{"formula": "Ge3Si3N8", "sg": "#6", "case": "neutral Ge vacancy (site 2 of 3), 28-atom cell", "xc": "optB86b-vdW", "remark": "doubtful: the moment doesn't fit the electron count, so bands are partly filled on this k-mesh", "total magnetic moment per cell [μB]": 3.764, "maximum local spin moment [μB]": 0.689}
{"formula": "Ga3InN4", "sg": "#156", "case": "neutral Ga vacancy (site 3 of 3), 32-atom cell", "xc": "GGA-PBEsol", "remark": "doubtful: the moment doesn't fit the electron count, so bands are partly filled on this k-mesh", "total magnetic moment per cell [μB]": 2.452, "maximum local spin moment [μB]": 0.418}
{"formula": "La3Cs3Si2I4", "sg": "#9", "case": "Hf at the La position (site 1 of 3), 1 in 6", "xc": "r²SCAN", "total magnetic moment per cell [μB]": 1, "maximum local spin moment [μB]": 0.165}
{"formula": "smithsonite (ZnCO3)", "sg": "R-3c", "case": "Au substituting for Zn, 1 in 6", "xc": "GGA-PBE", "total magnetic moment per cell [μB]": 1, "maximum local spin moment [μB]": 0.521}
{"formula": "AlInScN3", "sg": "#156", "case": "Pb at the In position, 1 in 4", "xc": "r²SCAN", "remark": "doubtful: the moment doesn't fit the electron count, so bands are partly filled on this k-mesh", "total magnetic moment per cell [μB]": 0.708, "maximum local spin moment [μB]": 0.141}
{"formula": "Ta2O5", "sg": "#59", "case": "F at the O position (site 2 of 3), 10% F", "xc": "r2SCAN+rVV10", "remark": "doubtful", "total magnetic moment per cell [μB]": 0.183, "maximum local spin moment [μB]": 0.100}
{"formula": "trigonal Se", "sg": "#154", "case": "Bi at a substitutional site, under +1.6% of biaxial strain in the (0001) plane, 1 in 27", "xc": "DFT-LDA", "remark": "doubtful", "total magnetic moment per cell [μB]": 0.161, "maximum local spin moment [μB]": 0.041}
{"formula": "Zn3Na2Te4", "sg": "#215", "case": "neutral Na vacancy (site 1 of 2), 36-atom cell", "xc": "DFT-LDA", "total magnetic moment per cell [μB]": 0.975, "maximum local spin moment [μB]": 0.076}
{"formula": "hexagonal GaN", "case": "neutral N vacancy, 36-atom cell", "xc": "r²SCAN", "remark": "doubtful: the moment doesn't fit the electron count, so bands are partly filled on this k-mesh", "total magnetic moment per cell [μB]": 0.555, "maximum local spin moment [μB]": 0.044}
{"formula": "Sc4YN5", "sg": "#166", "case": "neutral Sc vacancy (site 2 of 2), 30-atom cell", "xc": "GGA-PBEsol", "remark": "doubtful: the moment doesn't fit the electron count, so bands are partly filled on this k-mesh", "total magnetic moment per cell [μB]": 1.603, "maximum local spin moment [μB]": 0.152}
{"formula": "Si6Ge5Sn", "sg": "#156", "case": "neutral Ge vacancy (site 1 of 5), 36-atom cell", "xc": "r²SCAN", "remark": "doubtful: the moment doesn't fit the electron count, so bands are partly filled on this k-mesh", "total magnetic moment per cell [μB]": 0.667, "maximum local spin moment [μB]": 0.068}
{"formula": "CoVSi", "sg": "#216", "case": "Zn at the Si position, 1 in 8", "xc": "GGA-PBE", "remark": "doubtful: the moment doesn't fit the electron count, so bands are partly filled on this k-mesh", "total magnetic moment per cell [μB]": 1.333, "maximum local spin moment [μB]": 0.363}
{"formula": "Al5InP6", "sg": "#156", "case": "neutral P vacancy (site 5 of 6), 48-atom cell", "xc": "r²SCAN", "remark": "doubtful: the moment doesn't fit the electron count, so bands are partly filled on this k-mesh", "total magnetic moment per cell [μB]": 0.778, "maximum local spin moment [μB]": 0.057}
{"formula": "InGa2N3", "sg": "P3m1", "case": "Mg substituting for Ga (site 2 of 4), 25% Mg", "xc": "GGA-PBEsol", "remark": "doubtful", "total magnetic moment per cell [μB]": 0.490, "maximum local spin moment [μB]": 0.387}
{"formula": "Pb3Mg3S5Se", "sg": "#156", "case": "Ga at the Pb position (site 3 of 3), 1 in 12", "xc": "GGA-PBEsol", "remark": "doubtful: the moment doesn't fit the electron count, so bands are partly filled on this k-mesh", "total magnetic moment per cell [μB]": 0.632, "maximum local spin moment [μB]": 0.141}
{"formula": "Al2Ga3InN6", "sg": "#156", "case": "neutral N vacancy (site 4 of 6), 36-atom cell", "xc": "r²SCAN", "remark": "doubtful", "total magnetic moment per cell [μB]": 0.125, "maximum local spin moment [μB]": 0.019}
{"formula": "Ga5N2As3", "sg": "Cm", "case": "neutral Ga vacancy (next to 4 As), 30-atom cell", "xc": "r2SCAN0", "remark": "doubtful: a missing or small moment may come from starting with too little spin, or none", "total magnetic moment per cell [μB]": 0.000, "maximum local spin moment [μB]": 0.000}
{"formula": "kochkarite (Bi4PbTe7)", "case": "neutral Bi vacancy (site 2 of 2), 36-atom cell", "xc": "PBE+D3(BJ)", "remark": "doubtful: the moment doesn't fit the electron count, so bands are partly filled on this k-mesh", "total magnetic moment per cell [μB]": 1.223, "maximum local spin moment [μB]": 0.102}
{"formula": "rutile TiO2", "case": "P at the O position, 1 in 16", "xc": "GGA-PBE", "total magnetic moment per cell [μB]": 0.998, "maximum local spin moment [μB]": 0.338}
{"formula": "ZnCdTe2", "sg": "#156", "case": "Mn at the Zn position, under +2% of biaxial strain in the (0001) plane, 11.1% Mn", "xc": "GGA-PBE", "total magnetic moment per cell [μB]": 5, "maximum local spin moment [μB]": 4.140}
{"formula": "In3AlO6", "sg": "R3", "case": "neutral In vacancy (site 3 of 3), 40-atom cell", "xc": "GGA-PBEsol", "total magnetic moment per cell [μB]": 2.998, "maximum local spin moment [μB]": 0.356}
{"formula": "Sn2ZnCdO6", "sg": "#146", "case": "neutral Cd vacancy, 40-atom cell", "xc": "GGA-PBE", "total magnetic moment per cell [μB]": 2, "maximum local spin moment [μB]": 0.206}
{"formula": "MgTe", "sg": "#139", "case": "Sb at the Mg position, under +1.5% of biaxial strain in the (001) plane, 12.5% Sb", "xc": "GGA-PBEsol", "remark": "doubtful", "total magnetic moment per cell [μB]": 0.092, "maximum local spin moment [μB]": 0.017}
{"formula": "AlInAs2", "sg": "#160", "case": "Sn at the As position (next to 1 Al and 3 In), 25% Sn", "xc": "GGA-PBE", "remark": "doubtful", "total magnetic moment per cell [μB]": 0.225, "maximum local spin moment [μB]": 0.080}
{"formula": "rutile SnO2", "sg": "#136", "case": "N at the O position, under +2% of biaxial strain in the (001) plane, 1 in 16", "xc": "GGA-PBEsol", "total magnetic moment per cell [μB]": 1}
{"formula": "CrO3", "sg": "Ama2", "case": "P substituting for O (site 3 of 3), under -1.2% of biaxial strain in the (001) plane, 16.7% P", "xc": "LDA+U", "total magnetic moment per cell [μB]": 5, "maximum local spin moment [μB]": 2.795}
{"formula": "Cu2O", "sg": "#224", "case": "neutral native O interstitial, 24-atom cell", "xc": "rev-vdW-DF2", "remark": "doubtful: the moment doesn't fit the electron count, so bands are partly filled on this k-mesh", "total magnetic moment per cell [μB]": 1.875, "maximum local spin moment [μB]": 0.360}
{"formula": "MoWO6", "sg": "#103", "case": "Nb at the W position, 1 in 4", "xc": "r²SCAN", "remark": "doubtful: the moment doesn't fit the electron count, so bands are partly filled on this k-mesh", "total magnetic moment per cell [μB]": 0.556, "maximum local spin moment [μB]": 0.071}
{"formula": "Ba2TiSnO6", "sg": "Amm2", "case": "neutral Ba vacancy, 30-atom cell", "xc": "GGA-PBEsol", "remark": "doubtful: the moment doesn't fit the electron count, so bands are partly filled on this k-mesh", "total magnetic moment per cell [μB]": 0.932, "maximum local spin moment [μB]": 0.088}
{"formula": "Ge2SiN4", "sg": "Pm", "case": "neutral Ge vacancy (site 1 of 4), 42-atom cell", "xc": "GGA-PBE", "total magnetic moment per cell [μB]": 4, "maximum local spin moment [μB]": 0.642}
{"formula": "MoWS2Te2", "sg": "#156", "case": "Fe at the W position, 1 in 4", "xc": "rev-vdW-DF2", "total magnetic moment per cell [μB]": 2.003, "maximum local spin moment [μB]": 1.861}
{"formula": "In4Sb3As", "sg": "#215", "case": "Pb at the In position, 1 in 16", "xc": "revTPSS", "remark": "doubtful", "total magnetic moment per cell [μB]": 0.119, "maximum local spin moment [μB]": 0.012}